Computed values

crystal, space group, functional, result
triclinic CdBiSb, "P-1, triclinic", r²SCAN+rVV10, Sb 5s electron count per atom (filled states) 1.8; E_F-referenced center of mass of the occupied Sb 5s partial DOS -8.96 eV; Sb 5p electron count per atom (filled states) 3.6; E_F-referenced center of mass of the occupied Sb 5p partial DOS -2.56 eV
cubic HfPdCu4, "F-43m, cubic", r²SCAN, Hf 5d electron count per atom (filled states) 3.2; E_F-referenced center of mass of the occupied Hf 5d partial DOS -2.71 eV; Pd 4d electron count per atom (filled states) 9.3; E_F-referenced center of mass of the occupied Pd 4d partial DOS -3.13 eV; Cu 3d electron count per atom (filled states) 9.7; E_F-referenced center of mass of the occupied Cu 3d partial DOS -3.25 eV
orthorhombic Zr4C2As, "Cmcm, orthorhombic", r²SCAN, Zr 4d electron count per atom (filled states) 2.9; C 2p electron count per atom (filled states) 3.3; E_F-referenced center of mass of the occupied C 2p partial DOS -3.11 eV; As 4s electron count per atom (filled states) 1.5; E_F-referenced center of mass of the occupied As 4s partial DOS -11.92 eV; As 4p electron count per atom (filled states) 3.8
tetragonal Ba5Al4Bi5, "P4nc, tetragonal", r²SCAN+rVV10, Ba 5p electron count per atom (filled states) 6.0; E_F-referenced center of mass of the occupied Ba 5p partial DOS -13.59 eV; Al 3p electron count per atom (filled states) 2.3; Bi 6s electron count per atom (filled states) 1.7; E_F-referenced center of mass of the occupied Bi 6s partial DOS -10.27 eV; Bi 6p electron count per atom (filled states) 4.2
tetragonal Ba2ZnAl4Ge3, "P-4m2, tetragonal", r²SCAN, Ge 4s electron count per atom (filled states) 1.4; E_F-referenced center of mass of the occupied Ge 4s partial DOS -9.07 eV; Ge 4p electron count per atom (filled states) 3.2; E_F-referenced center of mass of the occupied Ge 4p partial DOS -3.55 eV
TlSmTe2, R-3m, r²SCAN+rVV10, "Te 5p electron count per atom (filled states) 4.5; tellurium 5p band centre (filled states only, valence band top at zero) -2.64 eV"
Yb2AlGe3, Pnma, r²SCAN, Yb 5d electron count per atom (filled states) 1.8; E_F-referenced center of mass of the occupied Yb 5d partial DOS -3.83 eV; Yb 4f electron count per atom (filled states) 13.7; E_F-referenced center of mass of the occupied Yb 4f partial DOS -0.29 eV; Al 3p electron count per atom (filled states) 1.9; E_F-referenced center of mass of the occupied Al 3p partial DOS -4.33 eV
YCo4Sn4Ge2, I-42m, r²SCAN, Y 4d electron count per atom (filled states) 2.2; E_F-referenced center of mass of the occupied Y 4d partial DOS -3.23 eV; Co 3d electron count per atom (filled states) 8.1; E_F-referenced center of mass of the occupied Co 3d partial DOS -1.96 eV; Sn 5s electron count per atom (filled states) 1.4; E_F-referenced center of mass of the occupied Sn 5s partial DOS -7.92 eV
orthorhombic Hg3Te2S, "Cmc21, orthorhombic", r²SCAN+rVV10, S 3p electron count per atom (filled states) 5.0; E_F-referenced center of mass of the occupied S 3p partial DOS -3.15 eV
rhombohedral Na2TlInI6, "R3, rhombohedral", r²SCAN+rVV10, "I 5p electron count per atom (filled states) 5.4; iodine 5p band centre (filled states only, valence band top at zero) -1.40 eV"
hexagonal LaMgZn2, "P63/mmc, hexagonal", r²SCAN, La 5d electron count per atom (filled states) 3.3; E_F-referenced center of mass of the occupied La 5d partial DOS -1.90 eV; La 4f electron count per atom (filled states) 0.2; E_F-referenced center of mass of the occupied La 4f partial DOS -1.18 eV; Zn 3d electron count per atom (filled states) 9.9; E_F-referenced center of mass of the occupied Zn 3d partial DOS -7.42 eV
rhombohedral Ni3Ge2, "R-3m, rhombohedral", r²SCAN, Ni 3d electron count per atom (filled states) 8.9; E_F-referenced center of mass of the occupied Ni 3d partial DOS -2.34 eV; Ge 4s electron count per atom (filled states) 1.5; E_F-referenced center of mass of the occupied Ge 4s partial DOS -9.46 eV; Ge 4p electron count per atom (filled states) 2.9; E_F-referenced center of mass of the occupied Ge 4p partial DOS -4.36 eV
PrPdP, P63/mmc, r²SCAN, Pr 5d electron count per atom (filled states) 2.0; E_F-referenced center of mass of the occupied Pr 5d partial DOS -3.15 eV; Pd 4d electron count per atom (filled states) 9.3; E_F-referenced center of mass of the occupied Pd 4d partial DOS -3.79 eV; P 3p electron count per atom (filled states) 3.9; E_F-referenced center of mass of the occupied P 3p partial DOS -3.55 eV
Na2NpCl5, Cmcm, r²SCAN+U, "Np 6d electron count per atom (filled states) 1.6; Np 5f electron count per atom (filled states) 4.2; neptunium 5f band centre (filled states only, valence band top at zero) -0.27 eV; Cl 3p electron count per atom (filled states) 5.5; chlorine 3p band centre (filled states only, valence band top at zero) -2.96 eV"
triclinic C8H14Cl2N2O2Pd, "P-1, triclinic", r²SCAN+rVV10, "N 2p electron count per atom (filled states) 3.7; nitrogen 2p band centre (filled states only, valence band top at zero) -4.98 eV; H 1s electron count per atom (filled states) 0.7; hydrogen 1s band centre (filled states only, valence band top at zero) -5.54 eV; Pd 4d electron count per atom (filled states) 8.7; palladium 4d band centre (filled states only, valence band top at zero) -1.60 eV"
trigonal Ge5As2Te8, "P-3m1, trigonal", r²SCAN+rVV10, As 4p electron count per atom (filled states) 3.0; E_F-referenced center of mass of the occupied As 4p partial DOS -4.52 eV; Te 5s electron count per atom (filled states) 1.8; E_F-referenced center of mass of the occupied Te 5s partial DOS -11.64 eV; Te 5p electron count per atom (filled states) 4.1; E_F-referenced center of mass of the occupied Te 5p partial DOS -3.28 eV
triclinic Tl2HgGe2Cl6, "P-1, triclinic", r²SCAN+rVV10, "Tl 6s electron count per atom (filled states) 1.9; thallium 6s band centre (filled states only, valence band top at zero) -4.18 eV; Tl 6p electron count per atom (filled states) 0.8; Hg 5d electron count per atom (filled states) 10; mercury 5d band centre (filled states only, valence band top at zero) -5.38 eV; Ge 4s electron count per atom (filled states) 1.8"
tetragonal PtSn4, "P4/nbm, tetragonal", r²SCAN, Pt 5d electron count per atom (filled states) 9.0; E_F-referenced center of mass of the occupied Pt 5d partial DOS -4.00 eV; Sn 5s electron count per atom (filled states) 1.6; E_F-referenced center of mass of the occupied Sn 5s partial DOS -6.95 eV; Sn 5p electron count per atom (filled states) 2.4; E_F-referenced center of mass of the occupied Sn 5p partial DOS -3.66 eV
tetragonal TiIr5Ga4, "P4/mmm, tetragonal", r²SCAN, Ga 4p electron count per atom (filled states) 2.2; E_F-referenced center of mass of the occupied Ga 4p partial DOS -5.52 eV
Sn4AsSeS2, P2/m, r²SCAN+rVV10, Sn 5s electron count per atom (filled states) 1.8; E_F-referenced center of mass of the occupied Sn 5s partial DOS -6.09 eV; Sn 5p electron count per atom (filled states) 1.8; As 4s electron count per atom (filled states) 1.6; E_F-referenced center of mass of the occupied As 4s partial DOS -10.76 eV; As 4p electron count per atom (filled states) 3.7
AgIr2S4, Fd-3m, r²SCAN, Ag 4d electron count per atom (filled states) 9.7; E_F-referenced center of mass of the occupied Ag 4d partial DOS -3.74 eV; Ir 5d electron count per atom (filled states) 7.5; E_F-referenced center of mass of the occupied Ir 5d partial DOS -2.78 eV; S 3p electron count per atom (filled states) 4.5; E_F-referenced center of mass of the occupied S 3p partial DOS -4.07 eV
rhombohedral ScNbNi2Sn2, "R3m, rhombohedral", r²SCAN, "Sn 5s electron count per atom (filled states) 1.4; tin 5s band centre (filled states only, valence band top at zero) -7.78 eV; Sn 5p electron count per atom (filled states) 3.1; tin 5p band centre (filled states only, valence band top at zero) -2.65 eV"
C4H10CdN6OS2, P2/c, r²SCAN+rVV10, "Cd 4d electron count per atom (filled states) 9.9; cadmium 4d band centre (filled states only, valence band top at zero) -7.38 eV; C 2p electron count per atom (filled states) 2.2; carbon 2p band centre (filled states only, valence band top at zero) -4.49 eV; O 2p electron count per atom (filled states) 5.0; oxygen 2p band centre (filled states only, valence band top at zero) -4.38 eV"
tetragonal Ti2GaAl2, "P4/m, tetragonal", r²SCAN, Al 3p electron count per atom (filled states) 2.3; E_F-referenced center of mass of the occupied Al 3p partial DOS -3.32 eV
Heusler Pd2MnAl, "Fm-3m, cubic", r²SCAN, Pd 4d electron count per atom (filled states) 9.4; E_F-referenced center of mass of the occupied Pd 4d partial DOS -3.75 eV; Mn 3d electron count per atom (filled states) 5.5; E_F-referenced center of mass of the occupied Mn 3d partial DOS -3.29 eV; Al 3p electron count per atom (filled states) 2.4; E_F-referenced center of mass of the occupied Al 3p partial DOS -3.65 eV
La7Ru4C9, C2/m, r²SCAN, La 5d electron count per atom (filled states) 2.0; E_F-referenced center of mass of the occupied La 5d partial DOS -2.70 eV; La 4f electron count per atom (filled states) 0.2; E_F-referenced center of mass of the occupied La 4f partial DOS -2.16 eV; Ru 4d electron count per atom (filled states) 7.0; E_F-referenced center of mass of the occupied Ru 4d partial DOS -3.30 eV
V2CoPd6, Fmmm, r²SCAN, V 3d electron count per atom (filled states) 3.7; E_F-referenced center of mass of the occupied V 3d partial DOS -2.27 eV; Co 3d electron count per atom (filled states) 7.6; E_F-referenced center of mass of the occupied Co 3d partial DOS -2.76 eV; Pd 4d electron count per atom (filled states) 9.3; E_F-referenced center of mass of the occupied Pd 4d partial DOS -3.32 eV
rhombohedral CoMnO3, "R-3, rhombohedral", r²SCAN+U, "Co 3d electron count per atom (filled states) 7.2; cobalt 3d band centre (filled states only, valence band top at zero) -2.77 eV; Mn 3d electron count per atom (filled states) 4.8; manganese 3d band centre (filled states only, valence band top at zero) -4.37 eV; O 2p electron count per atom (filled states) 5.0; oxygen 2p band centre (filled states only, valence band top at zero) -3.71 eV"
monoclinic C6H14AgClN2O4, "P21/m, monoclinic", r²SCAN+rVV10, "Ag 4d electron count per atom (filled states) 9.8; silver 4d band centre (filled states only, valence band top at zero) -1.86 eV; C 2p electron count per atom (filled states) 2.9; carbon 2p band centre (filled states only, valence band top at zero) -4.54 eV; O 2p electron count per atom (filled states) 4.7; oxygen 2p band centre (filled states only, valence band top at zero) -3.78 eV"
tetragonal LuCr2Si2, "I4/mmm, tetragonal", r²SCAN, Lu 5d electron count per atom (filled states) 2.3; E_F-referenced center of mass of the occupied Lu 5d partial DOS -2.76 eV; Lu 4f electron count per atom (filled states) 14; E_F-referenced center of mass of the occupied Lu 4f partial DOS -4.69 eV; Cr 3d electron count per atom (filled states) 5.1; E_F-referenced center of mass of the occupied Cr 3d partial DOS -2.06 eV
tetragonal LaPd5Ag2, "I4/mmm, tetragonal", r²SCAN, Ag 4d electron count per atom (filled states) 9.8; E_F-referenced center of mass of the occupied Ag 4d partial DOS -4.30 eV
tetragonal LaIr2Si2N, "I4/mmm, tetragonal", r²SCAN, Si 3p electron count per atom (filled states) 2.3; E_F-referenced center of mass of the occupied Si 3p partial DOS -5.16 eV; N 2p electron count per atom (filled states) 4.4; E_F-referenced center of mass of the occupied N 2p partial DOS -5.27 eV